Simulation summary

Q: What does SCAN give for LaYO3 [P3m1]?
A: The formation energy per atom is -3.84 eV/atom.